r2SCAN run on amorphous InGaZnO_x (In/Ga/Zn molar ratio 3/1/2), In atom (bonded to 5 O; 3.37 Å from the defect) at interstitial H (charge -1; as H on metal; nearest metals Zn at 1.7 Å, Ga at 1.8 Å, In at 2.6 Å, Ga at 3.2 Å and Zn at 3.2 Å) (remark: not checked against measurements; a learned potential made the glass; usually not the lowest form at this charge; without the cell's charged background, about 0.2 eV higher per unit of positive charge; with the core hole its sign may differ) finished: initial-state chemical shift of the In 1s binding energy from its mean in the defect-free film = -0.34 eV, initial-state In 1s core-level shift (CLS) from the same atom's binding energy in the pristine structure = -0.25 eV
rev-vdW-DF2 run on dissociation of adsorbed AlH3(N(CH3)3) into adsorbed AlH3 and adsorbed N(CH3)3 on Al-terminated Al3Ti(110) finished: transition-state Al–N bond length for the bond being broken = 2.77 Å, magnitude of the TS imaginary frequency with the slab atoms held fixed = 50 cm^-1, net QTAIM charge on the adsorbate in the transition state = -0.91 e, ZPVE correction to the forward barrier height = -0.05 eV
rev-vdW-DF2 run on CH3OH adsorbed on Ru(10-15) finished: closest O(ads)–Ru(surf) contact = 2.20 Å, C–H bond distance in the adsorbate = 1.10 Å, C–O bond distance in the adsorbate = 1.45 Å, O–H bond distance in the adsorbate = 0.99 Å
scalar-relativistic r2SCAN run on an isolated pair of neutral Ne atoms, lowest electronic state found, spin-unrestricted finished: N_α − N_β at R = 0.4 Å = 2, N_α − N_β at R = 0.45 Å = 0.00, N_α − N_β at R = 0.5 Å = 0.00, N_α − N_β at R = 0.6 Å = 0.00, N_α − N_β at R = 0.7 Å = 0.00, N_α − N_β at R = 0.8 Å = 0.00
RPBE run on Ir(100) surface vacancy (fcc), ideal truncation of the bulk crystal (remark: not checked against measurements) finished: formation energy relative to the bulk = 0.59 eV
transition-state theory on rev-vdW-DF2//r2SCAN+rVV10 run on amorphous SiO2 surface bearing 4.1 OH groups per nm², reaction O-H* + RuCpEt(CO)2 → O-Ru(C5H5)(CO)2* + C2H6 (RuCpEt(CO)2 = dicarbonyl(cyclopentadienyl)(ethyl)ruthenium), in-plane cell area 1.45 nm², pressure of the gas 10 Pa (remark: this method missed its lab check on sticking probabilities; an approximate top, which may be no true saddle; one patch of a glass that a learned potential made; the slab has a lower form) finished: log₁₀ of the net reaction rate per surface site (s⁻¹) at 150 °C, side reactions ignored = -2.5, log₁₀ of the net reaction rate per surface site (s⁻¹) at 250 °C, side reactions ignored = -2.2, log₁₀ of the net reaction rate per surface site (s⁻¹) at 350 °C, side reactions ignored = -2.0, log₁₀ of the net reaction rate per surface site (s⁻¹) at 450 °C, side reactions ignored = -1.9
RPBE//r2SCAN+rVV10 run on Ta(110) with 0.8 Cl per nm² on its terrace, etch step *TaCl3 + *Cl → TaCl4(g) (the Ta is an adatom, and takes Cl from the terrace), 1.23 nm² cell (remark: not checked against measurements; a higher saddle may lie on the way; the open-shell product is less sure) finished: overall activation barrier including product desorption (maximum energy increase from any state to a subsequent one) = 3.11 eV
LDA run on stack of α-In2Se3-type In2S3 (fourfold side down), α-In2Se3-type In2S3 (fourfold side down) and α-In2Se3-type In2S3 (fourfold side up) (bottom to top) in AbBcA BcCaB CbAaC stacking, stacking written from the bottom layer up, anion sites capitalized (remark: not checked against measurements; rough, as the gap is nearly or fully closed) finished: electrostatic potential step Δφ across the slab (vacuum above minus below) = -1079.0 mV, 2D polarization P_z (+z upward, normal to the layers) = -9.554 pC/m
CCSD(T)//ωB97X-D3(BJ) run on gaseous SbOBr2, name: dibromooxoantimony (remark: not checked against measurements) finished: IP_ad (cation rearranges during geometry optimization) = 8.69 eV, EA (vertical) = 3.80 eV, adiabatic electron affinity (AEA) = 4.24 eV, anion vertical detachment energy = 4.45 eV
binary-encounter-Bethe (BEB) theory on Hartree-Fock orbitals with an ωB97M-V threshold run on gaseous Hf(NH2)(NMe2), name: amido(dimethylamido)hafnium (remark: not checked against measurements; Hartree-Fock's electronic state may differ from DFT's) finished: total electron impact ionisation cross-section at 8 eV = 1.02 Å², total electron impact ionisation cross-section at 10 eV = 2.15 Å², total electron impact ionisation cross-section at 12 eV = 3.34 Å², total electron impact ionisation cross-section at 15 eV = 5.08 Å², total electron impact ionisation cross-section at 20 eV = 8.21 Å², total electron impact ionisation cross-section at 30 eV = 12.4 Å²
optB88-vdW//PBE0-D3(BJ) run on the gas-phase reaction AlH2(EtCp) → AlH + EtCpH, EtCpH: 1-ethylcyclopentadiene (remark: the same calculation in ωB97M-V missed its lab check on main-group barriers; the saddle lies below the separated products; a bond opens before this saddle, over an unknown barrier) finished: activation enthalpy at 298 K (one step) = 173.1 kJ/mol
r2SCAN run on C2/m β-Ga2O3 with 2.78% H-for-O substitution (1.6×10²¹ dopants per cm³), ordered array of neutral impurities, 3 nearest-neighbor Ga of which 1 tetrahedral, pure host's r2SCAN lattice, local symmetry C_s, spin-orbit coupling neglected (remark: not checked against measurements; another form is close in energy, and other methods may prefer it) finished: ΔE on doping of the lowest split VBM level = -0.074 eV, spectral weight (SW) of the lowest of the levels split from the top of the valence band = 29 %, change in energy with doping of the next-to-lowest level arising from valence band edge splitting = -0.028 eV, spectral weight of the second-lowest sublevel of the split valence band edge = 56 %